Simulation summary

## TiN (Fm-3m), cleavage through a sheet of Cl on N sites in the (100) plane, 2.79 Cl per nm² or 1 per 4 primitive cells of the plane, neutral cell, cut between atomic planes 2.12 Å apart, with Ti and N outermost on both sides
RPBE on rescaled r²SCAN geometries results
remark: not checked against measurements
rigid ΔW_sep per Cl atom (doped minus pure crystal): -1.37 eV
critical stress σ_c for rigid cleavage, estimated at the r²SCAN peak-stress opening: 21.2 GPa
relative change in cohesive strength vs. the pure crystal (estimated at the r2SCAN peak-stress separation): -21.2 %